{"formula": "Bi3Te2Se", "sg": "P3m1", "xc": "GFN1-xTB (tight binding)", "Hill shear modulus [GPa]": 22.77, "Hill-averaged Young's modulus [GPa]": 61.88, "stiffness matrix element C11 [GPa]": 110.6, "stiffness matrix element C12 [GPa]": 42.63, "stiffness matrix element C13 [GPa]": 65.39, "stiffness matrix element C33 [GPa]": 88.28}
{"formula": "(100) monoclinic GaAlO₃ surface", "sg": "C2/m, monoclinic", "case": "slab thickness = 5.8 Å", "xc": "HSE06@PBE", "VBM depth below vacuum [eV]": 8.17}
{"formula": "Hf₆NiSb₂", "sg": "P-62m, hexagonal", "case": "point defect Bi_Sb, 16.7% Bi substitution", "xc": "PBEsol", "a-axis lattice constant [Å]": 7.642, "c lattice constant [Å]": 3.576, "mean dopant–neighbour distance over the 9 closest atoms [Å]": 2.985, "relative change in volume per atom [%]": 0.608}
{"formula": "TiSiC2", "sg": "P3m1", "case": "Bi substituting for Ti (site 3 of 3), 1 in 9", "xc": "MACE-MPA-0 (machine-learned potential)", "substitution energy [eV]": 3.50}
{"formula": "Al₄TaNb₃O₁₆", "sg": "Immm, orthorhombic", "case": "neutral point defect V_Al (site 1 of 2), periodic cell with 24 atoms", "xc": "LDA", "remark": "doubtful: the moment doesn't fit the electron count, so bands are partly filled on this k-mesh", "calculated width of the largest electronic gap close to EF [eV]": 1.560, "calculated HOMO-LUMO gap [eV]": 0.000}
{"formula": "MgZnSe₂", "sg": "P6₃mc, hexagonal", "xc": "PBE", "enthalpy of formation [eV per atom]": -0.97}
{"formula": "WP", "sg": "I41md", "xc": "PBEsol", "mean density of states in a window of roughly ±0.4 eV centred on EF [states/eV per atom]": 0.493}
{"formula": "TlAlPAs", "sg": "P3m1, trigonal", "case": "neutral point defect V_Tl, periodic cell with 36 atoms", "xc": "LDA", "remark": "doubtful", "cell spin magnetic moment [μB]": 0.000, "max. atomic spin moment ms [μB]": 0.000}